Q: What does DFT-r2SCAN give for monoclinic ordered ZnIn<sub>1.5</sub>Ga<sub>3.5</sub> (space group P2/m)?
A: The interband imaginary permittivity ε″ at 3 eV is 8.7 and the interband imaginary permittivity ε″ at 5 eV is 1.9.

Q: What does DFT-r2SCAN give for BaIr2In3 (space group Cmcm)?
A: The interband imaginary permittivity ε″ at 0.5 eV is 63, the interband imaginary permittivity ε″ at 0.75 eV is 57, the interband imaginary permittivity ε″ at 1 eV is 36, the interband imaginary permittivity ε″ at 1.25 eV is 24, the interband imaginary permittivity ε″ at 1.5 eV is 15 and the interband imaginary permittivity ε″ at 2 eV is 10.

Q: What does DFT-r2SCAN give for hexagonal TaCrGaC (space group P6<sub>3</sub>mc)?
A: The interband imaginary permittivity ε″ at 0.5 eV is 55, the interband imaginary permittivity ε″ at 0.75 eV is 41, the interband imaginary permittivity ε″ at 1 eV is 40, the interband imaginary permittivity ε″ at 1.25 eV is 29, the interband imaginary permittivity ε″ at 1.5 eV is 26 and the interband imaginary permittivity ε″ at 2 eV is 21.

Task: estimate the DFT-r2SCAN result for BaAu2SnGe (space group P4/nmm).
Answer: interband imaginary permittivity ε″ at 0.5 eV 62, interband imaginary permittivity ε″ at 0.75 eV 40, interband imaginary permittivity ε″ at 1 eV 24, interband imaginary permittivity ε″ at 1.25 eV 25, interband imaginary permittivity ε″ at 1.5 eV 18 and interband imaginary permittivity ε″ at 2 eV 14

Task: estimate the DFT-r2SCAN result for orthorhombic MoCo<sub>2</sub>B<sub>4</sub> (space group Immm).
Answer: interband imaginary permittivity ε″ at 0.5 eV 33, interband imaginary permittivity ε″ at 0.75 eV 35, interband imaginary permittivity ε″ at 1 eV 35, interband imaginary permittivity ε″ at 1.25 eV 33, interband imaginary permittivity ε″ at 1.5 eV 32 and interband imaginary permittivity ε″ at 2 eV 26

Task: estimate the DFT-r2SCAN result for tetragonal Cu<sub>15</sub>Zn<sub>4</sub>Si (space group P4/mmm).
Answer: interband imaginary permittivity ε″ at 0.5 eV 87, interband imaginary permittivity ε″ at 0.75 eV 25, interband imaginary permittivity ε″ at 1 eV 13, interband imaginary permittivity ε″ at 1.25 eV 9.6, interband imaginary permittivity ε″ at 1.5 eV 5.6 and interband imaginary permittivity ε″ at 2 eV 4.9

Q: What does DFT-r2SCAN give for Nb12PtIn3 (space group Pmmm)?
A: The interband imaginary permittivity ε″ at 3 eV is 19 and the interband imaginary permittivity ε″ at 5 eV is 9.7.

Q: What does DFT-r2SCAN give for rhombohedral PdPtCuAg (space group R3m)?
A: The interband imaginary permittivity ε″ at 3 eV is 11 and the interband imaginary permittivity ε″ at 5 eV is 5.1.